Simulation summary

According to DFT (r2SCAN), a (1 0 0)-oriented Ca3Ag8PbV16O48 surface (#89) has a surface energy of 0.62 J m⁻². At the DFT (r2SCAN) level, the (0 1 0) face of K2(NO2)(NO3) (#26) shows a surface energy of 0.23 J m⁻². At the DFT (r2SCAN) level, a (3 1 0)-oriented Ca3Y3Al2 surface (#229) shows a surface energy of 0.86 J m⁻². At the DFT (r2SCAN) level, a (01-12)-oriented Tm2Rh3Ge surface (#166) (another cut) shows a surface energy of 1.67 J m⁻². According to DFT (r2SCAN), a (1 1 1)-oriented cubic gadolinium pyrogermanate surface (remark: may be polar) has a surface energy of 1.59 J m⁻². According to r2SCAN+rVV10, a (0 0 1)-oriented K19BaO(CN2)8F3 surface (#5) has a surface energy of 0.35 J m⁻². According to r2SCAN+rVV10, a (0 1 0)-oriented Na2Ca9Sn3O4 surface (#65) has a surface energy of 0.82 J m⁻². At the DFT (r2SCAN) level, the (1 0 0) face of CaSc2O4 (calcium scandate) (#227) shows a surface energy of 1.12 J m⁻². At the DFT (r2SCAN) level, a (2 1 0)-oriented B2 HfRu surface shows a surface energy of 2.77 J m⁻². At the r2SCAN+rVV10 level, a (2 3 0)-oriented Sc4RuCl6 surface (#55) (remark: may be polar) shows a surface energy of 0.26 J m⁻². According to DFT (PBEsol), the (10-16) surface of TaNi2Be (P63/mmc) (no spin) has a surface energy of 2.95 J m⁻². According to DFT (r2SCAN), a (1 1 2)-oriented AgPN2 surface (#122) has a surface energy of 1.66 J m⁻². According to DFT (r2SCAN), a (0 1 0)-oriented Nb3Co2NiSi3 surface (#62) has a surface energy of 2.87 J m⁻². At the r2SCAN+U level, a (1 1 0)-oriented SrBi2O4 surface (#15) shows a surface energy of 0.32 J m⁻². According to DFT (r2SCAN), a (2 1 0)-oriented Li2ZnF4 surface (#227) has a surface energy of 0.69 J m⁻². According to DFT (r2SCAN), a (10-12)-oriented Ge3Si surface (#156) (remark: may be polar) has a surface energy of 1.26 J m⁻². At the DFT (r2SCAN) level, a (1 1 0)-oriented RbNbTeO6 surface (#74) shows a surface energy of 1.11 J m⁻². At the DFT (r2SCAN) level, the (110) surface of Mg3B2N4 (Ccce) shows a surface energy of 0.98 J m⁻². At the DFT (r2SCAN) level, the (011) surface of NaY2S3 (Immm) shows a surface energy of 0.76 J m⁻². At the DFT (r2SCAN) level, a (0 1 2)-oriented Pt2Zn surface (#62) shows a surface energy of 1.71 J m⁻². According to DFT (r2SCAN), a (3 3 1)-oriented Mo6Ni16As7 surface (#225) (no spin) has a surface energy of 1.70 J m⁻². At the r2SCAN+rVV10 level, a (2 3 0)-oriented NiIn8Se6 surface (#58) (no spin) (remark: perhaps lowered by a distortion) shows a surface energy of 0.52 J m⁻². At the DFT (r2SCAN) level, a (1 0 2)-oriented CuBe3 surface (#115) shows a surface energy of 2.40 J m⁻². At the DFT (r2SCAN) level, a (11-20)-oriented EuHg7Zn8Se8S8 surface (#160) shows a surface energy of 0.32 J m⁻².